| Formula | Space group | Case | Functional | Lowest optical phonon at the zone centre (negative if imaginary) [cm⁻¹] |
|---|---|---|---|---|
| NbZn | P4/mmm, #123 | - | PET-MAD-S 1.6 (machine-learned potential) | 168.4 |
| Sr₂Ag₂PAs | P-6m2, #187 | at 4 gigapascals | DFT (PBEsol) | 50.10 |